At the PBEsol level, the (100) surface of IrNiGe2 (Pmn21) (5.4 Å film) shows a surface energy of 1.82 J m⁻².